First-principles data

HfGeN$_{2}$O in Cc, monoclinic (-0.5% biaxial strain in the (001) plane) was studied in HSE06, where its computed direct band gap equals 4.850 eV, its strain energy E$_{s}$ equals 0.540 meV atom⁻¹ and its mean biaxial stress (tension positive) equals -0.940 GPa. ordered Mg$_{0.8}$Zn$_{0.2}$Te in R3m, rhombohedral was studied in r²SCAN, where its cell volume per atom equals 32.7 Å3/atom. Within revTPSS, TiSi$_{3}$O$_{8}$ in P2/m, monoclinic (+1.5% biaxial strain in the (001) plane, other dimensions held) is found to have a m$_{h}$* (harmonic average over directions) of 1.532 m0, a strain energy E$_{s}$ of 7.056 meV atom⁻¹ and a mean biaxial stress (tension positive) of 9.479 GPa. Within r²SCAN, AlSn$_{5}$Co$_{6}$ in Cmmm, orthorhombic (+3.6% biaxial strain in the (010) plane, other dimensions held) is found to have a density of states N(E) averaged over approximately E$_{F}$ ± 0.4 eV of 0.285 states/eV per atom, a spin polarization P close to the Fermi level of 12.68 %, a largest single-site spin moment (m$_{max}$) of 1.075 μB, a strain energy E$_{s}$ of 32.49 meV atom⁻¹ and a mean biaxial stress (tension positive) of 8.729 GPa. Within r²SCAN, Li2BaSnSTeSe2 in Cm, #8 is found to have a cell volume per atom of 28.2 Å3/atom. Ga$_{3}$Ir$_{4}$FeLa$_{2}$ in P$\bar{4}$m2, tetragonal was studied in r²SCAN (remark: not the ground state), where its magnetic moment equals 0.38 Bohr magnetons per atom. NbScSrBaO$_{6}$ in R3, rhombohedral was studied in AK13, where its computed direct band gap equals 3.478 eV. Within PBEsol, Au$_{3}$Y$_{2}$Si in Pmm2, orthorhombic (+1.5% biaxial strain in the (100) plane, other dimensions held) is found to have a density of states N(E) averaged over approximately E$_{F}$ ± 0.2 eV of 0.474 states/eV per atom and a mean biaxial stress (tension positive) of 4.624 GPa.